Computed values

compound; case; functional; remark; result
extra H atom at the dangling bond of a C atom bound to three Si atoms near the interface of SiO₂ on the (0001) and (000-1) faces of 4H-SiC; 1.0 Å deep in 4H-SiC, interface 2, C-face (0001̄) 4H-SiC/SiO₂; HISS; "one site in one model; a lower structure may be missing; the same calculation in HSE06 missed its lab check"; "detachment energy of hydrogen as a free atom, with the charge state staying at 0 4.47 eV; H binding energy Eb (vs. free atom, positive = bound, EF at the 4H-SiC VBM) 4.47 eV; binding energy relative to an isolated H atom with the Fermi level at midgap of 4H-SiC (positive = bound) 4.47 eV; energy released on binding a free H atom with the Fermi level at the bottom of the 4H-SiC conduction band 2.99 eV"
Si dangling bond (backed by three O) with added H near the interface of SiO2 on Si(001) (model 4); 3.3 Å from interface 1 on the amorphous SiO₂ side; r²SCAN; "one site in one model; a lower structure may be missing; the same calculation in HSE06 missed its lab check"; "detachment energy of hydrogen as a free atom, with the charge state staying at 0 4.24 eV; H binding energy with respect to the isolated atom, Fermi energy at the conduction-band edge of Si (positive if binding is favourable) 4.24 eV"
an O vacancy with added H near the interface of amorphous SiO2 on amorphous InGaZnO4; 0.8 Å into the amorphous InGaZnO4 from interface 1; HISS; "one site in one model; the passivant doesn't stay bonded at the defect; not checked against measurements"; detachment energy of hydrogen as a free atom, with the charge state staying at +1 4.03 eV
Ga vacancy with added H near the interface of amorphous HfO₂ on amorphous InGa₃Zn₂O₈; 3.0 Å from interface 1 on the amorphous InGa₃Zn₂O₈ side; HISS; "one site in one model; the defect moves or rebonds away from this site; includes a wider rearrangement of the stack; the passivant doesn't stay bonded at the defect; not checked against measurements"; "detachment energy of hydrogen as a free atom, with the charge state staying at +3 6.22 eV; detachment energy of hydrogen as a free atom, with the charge state staying at +2 4.78 eV"
O vacancy with added H near the amorphous HfO₂/amorphous In₃GaZn₂O₈ interface; 6.4 Å from interface 1 on the amorphous In₃GaZn₂O₈ side; HISS; "one site in one model; the passivant doesn't stay bonded at the defect; not checked against measurements"; detachment energy of hydrogen as a free atom, with the charge state staying at +1 3.55 eV
O vacancy with added H near the amorphous Al₂O₃/amorphous InGaZnO₄ interface; 2.0 Å from interface 1 on the amorphous Al₂O₃ side; HSE06; "one site in one model; not checked against measurements"; detachment energy of hydrogen as a free atom, with the charge state staying at +1 3.59 eV
O vacancy with added H near the amorphous HfO₂/amorphous InGaZn₄O₇ interface; 0.6 Å from interface 1 on the amorphous InGaZn₄O₇ side; r²SCAN; "one site in one model; a nearby site is lower; a lower state of another sort isn't counted; includes a wider rearrangement of the stack; a lower structure may be missing; the passivant doesn't stay bonded at the defect; its depth differs with its charge; not checked against measurements"; "detachment energy of hydrogen as a free atom, with the charge state staying at +2 1.68 eV; E_bind of H (isolated-atom reference, positive = stable against loss of the atom), EF at the amorphous InGaZn₄O₇ VBM 5.45 eV; hydrogen binding energy (positive when bound, relative to the free atom) for a midgap Fermi level in amorphous InGaZn₄O₇ 4.79 eV; dissociation energy for release of a free H atom, EF = E_CBM of a-InGaZn₄O₇ 4.13 eV"
V_O + H near the interface of a-Al₂O₃ on bixbyite In₂O₃(001); 1.2 Å from interface 1 on the amorphous Al₂O₃ side; HISS; "one site in one model; a lower structure may be missing; the passivant doesn't stay bonded at the defect; includes a wider rearrangement of the stack; its depth differs with its charge; not checked against measurements"; "binding energy with respect to free atomic hydrogen (positive if bound) for EF at the valence band edge of bixbyite-type In₂O₃ 6.30 eV; hydrogen binding energy referenced to the isolated atom (Fermi energy at the center of the bixbyite In₂O₃ bandgap, positive if favorable) 4.53 eV; hydrogen binding energy referenced to the isolated atom in the n-type limit (Fermi energy at the CBM of bixbyite In₂O₃, positive if favorable) 2.75 eV"